First-principles data

Calculations on YTa2C3 (P-3m1) with r2SCAN yield a V/N of 12.4 Å³/atom. Calculations on BaGaSi (P-6m2) with r2SCAN yield a V/N of 26.7 Å³/atom. With the RPA on formation and cohesion (on PBEsol's orbitals), we obtain for cubic LiBa2In (Fm-3m) a RPA cohesive energy of 2.08 eV/atom. With r2SCAN, we obtain for orthorhombic ScNiH3 (Cmcm) an E_f of -0.52 eV/atom. With r2SCAN+rVV10, we obtain for orthorhombic silver indium sulfide a computed band gap of 0.93 eV. Measurements on it find a band gap of 1.96 eV (orthorhombic, single crystal). With PBE, we obtain for tetragonal CsBF4 (cesium tetrafluoroborate) (P4/nmm) a net magnetic moment μ of 0.00 μB/atom. Calculations on triclinic Nb3WO8 (P1) with r2SCAN yield a largest atom-resolved magnetic moment of 0.13 Bohr magnetons, a μ_0M_s of 0.05 T, an abs((N_↑ − N_↓)/(N_↑ + N_↓)) at E_F of 30 % and a lowest energy among non-FM spin configurations, referenced to FM of 4 meV per magnetic atom. Calculations on monoclinic CrVO(PO4) (C2/c) with r2SCAN+U yield a computed minimum direct energy gap of 1.07 eV.